GeS$_4$Sn (space group I4$_1$/a, no. 88) | LDA | electron effective mass m* 0.18 mₑ
MoSi2-type HfPd$_2$, Au$_{Pd}$, 1 out of 18 | r²SCAN | substitutional energy -0.1 eV
Mo$_3$NbSe$_8$ (space group Imm2, no. 44), Bi$_{Mo}$ (site 2 of 2), 1 out of 6 | r2SCAN+rVV10 (remark: doubtful: it includes the strain energy of another functional's geometry) | substitutional energy 4.2 eV
MoO$_3$-II, ultrathin sheet, layer count 2 | r2SCAN+rVV10 | hole effective mass (harmonic mean over directions) 1.156 mₑ
Si$_4$TaTi$_2$V (space group Pmm2, no. 25) | GGA-PBE | atomic volume 15 Å³/atom
HfSe$_2$ (space group P-3m1, no. 164), (0001) biaxial strain, ε$_∥$ = -1% | PBE+D3(BJ) | cell parameter a 3.678 angstrom | unit-cell parameter c 6.089 angstrom [measured: unstrained HfSe2 (hexagonal, P-3m1): a = 3.745, c = 6.16 Å]
HfMoScVW$_2$ (space group Cm, no. 8) | r²SCAN | atomic volume 18 Å³/atom
ZrTiH2 (space group Pmmm), neutral H vacancy, 32-atom cell, from the pure elements | GGA-PBEsol | formation energy 1.2 eV
FePt, (110) slab, film thickness ~11 Å, {100}-oriented with respect to the parent cubic axes, Si in place of the outermost Fe | GGA-PBEsol | net magnetic moment μ 1.0 μ_B/atom
(001) MgO surface, 6.3 Å thick film | PBE+D2 | electron affinity (EA) 1.7 eV [measured: MgO (Fm-3m): electron affinity = 1 eV]
HfO$_4$Sn (space group Cmmm, no. 65), V$_{O}^{0}$ (next to 2 Hf and 1 Sn), supercell size: 24 atoms | LDA | calculated maximum gap around the Fermi energy 1.952 eV | calculated electronic gap between occupied and empty levels 1.952 eV
GeHf$_2$O$_8$Si (space group I-4, no. 82), V$_{Hf}^{0}$ (site 2 of 2), supercell size: 24 atoms | GGA-PBEsol | mean outward relaxation of the nearest neighbours around the defect 0.143 angstrom | largest host-atom relaxation distance 0.280 angstrom
(0001) D019 Co$_3$Mo surface, 6.1 Å thick film | EAM (force field) | specific surface energy 1.8 J/m2
(100) C$_2$GeSi$_3$ surface (space group Imm2, no. 44), 9.4 Å thick film | GGA-PBEsol | specific surface energy 1.6 J/m2
(10-10) FeNi surface (space group R-3m, no. 166), 4.3 Å thick film | GGA-PBEsol | electron work function 4.7 eV
(11-20) InN surface, 5.4 Å thick film | GGA-PBE | calculated band-gap energy 0.4 eV [measured: bulk InN (P63mc): band gap = 0.7 eV (approximate)]